Calculated properties

orthorhombic TiRh$_{5}$ (space group Cmmm, #65) / DFT-r2SCAN / L* value 87 / CIELAB a* 1 / yellowness (b*) 0.00 / metric chroma C*$_{ab}$ 1